| Compound | Symmetry | System | Method | Remark | Result |
|---|---|---|---|---|---|
| amorphous In-Ga-Zn oxide (In:Ga:Zn = 4:1:1) | - | O atom (bonded to 2 In, 1 Ga and 1 Zn at 1.86 to 2.19 Å), defect-free, quenched sample 7 | LAK on r²SCAN geometries | such values missed their lab check; a learned potential made the glass | C_Q (e²qQ/h) of ¹⁷O 2.72 MHz |
| monoclinic P21/c HfO2 co-doped with La (6.25%) and V (6.25%) on the cation sublattice | - | 0 GPa, Hf28La2V2O64 quasirandom supercell, single configuration | r²SCAN+rVV10 | - | effective coordination number of oxygen 3.1; average bond distance of O to its bonded neighbors 2.093 angstrom |
| one H₂O impurity, intact or dissociated to a hydroxyl pair, in a-In-Ga-O (In:Ga = 1:5) | - | at a site beside a void where it rests at charge 0 as two hydroxyls, with O bonded to Ga at 1.94 Å, In at 2.18 Å, In at 2.62 Å, and O bonded to Ga at 2.06 Å, In at 2.15 Å | HSE06 (relaxed in HSE06) | a learned potential made the glass; not checked against measurements, and a related check on crystals missed; one site in one model; includes a lasting rearrangement of the glass | energy of two hydroxyls relative to the intact molecule -0.30 eV |
| LaF3 (0001) | - | ligand transfer F* + TiBr4 → Br* + TiFBr3, which hands Br to a top La atom (originally bonded to 9 F), surface area of 1.33 nm² per cell | r²SCAN+rVV10 | other bonds change too; the saddle may be that of another motion | Br-La separation at the saddle point (bond formed in the reaction) 3.15 angstrom; Ti-F separation at the saddle point (bond formed in the reaction) 1.96 angstrom; Ti-Br separation at the saddle point (bond broken in the reaction) 2.57 angstrom; F-La separation at the saddle point (bond broken in the reaction) 4.01 angstrom; lower bound on ν‡, the imaginary frequency at the saddle point 33 1/cm |
| Ga-Zn-O in the amorphous phase (Ga:Zn at. ratio 1:2) | - | O atom (bonded to 1 Ga and 3 Zn at 1.90 to 2.30 Å) (the lower in coupling of 2 such), defect-free, melt-quenched sample 5 | LAK on r²SCAN geometries | such values missed their lab check; a learned potential made the glass | C_Q (e²qQ/h) of ¹⁷O 2.39 MHz |
| O-vacancy defect near the interface of an amorphous HfO2 film on amorphous Al2O3 | - | 0.1 Å into the a-Al2O3 from interface 1 | r²SCAN | one site in one model; shallow levels aren't counted; the defect moves or rebonds away from this site; a lower structure may be missing | stable charge state q at EF = EV (amorphous HfO2) 2 e; defect charge state with the Fermi level at the conduction band edge of amorphous HfO2 -1 e |
| gas-phase dissociation PtCpMe3⁻ (rearranged) → PtCpMe2 + CH3⁻ | - | - | ωB97M-V//ωB97X-D3(BJ) | not checked against measurements | energy of dissociation at 0 K 2.46 eV |
| HfO2 | P42/nmc | Cd on Hf's site | DD-RSH-CAM | a further charge may be stable | highest stable defect charge state 0.00 e; lowest value of q among the stable charge states -2 e |